| Crystal | Symmetry | Theory | Volume [Å³/atom] |
|---|---|---|---|
| Be2SiP3 | Imm2 | r²SCAN | 16.2 |
| CrLi₃O₃F | Pmmm, #47 | r²SCAN+U | 8.0 |